- TaMoAuAl5 (Pmm2): r²SCAN density of electronic states g(E) within roughly 0.2 eV on either side of the Fermi level 0.283 states/eV per atom
- CrRhNi2 (F222): mBEEF magnetization M 0.2 μ_B/atom